First-principles data

When a Cl atom (in Cl4Ta; bonded to Ta) of the adsorbed product of the step TaCl5 → TaCl4* + Cl* on bare Ru(0001) (coverage 0.99 per nm²) is calculated with r2SCAN+rVV10 (remark: the product may have lower forms), the Cl-Ta bond distance is 2.30 Å and the Δz above the uppermost heavy atom of the adsorbate-free surface is 3.6 Å.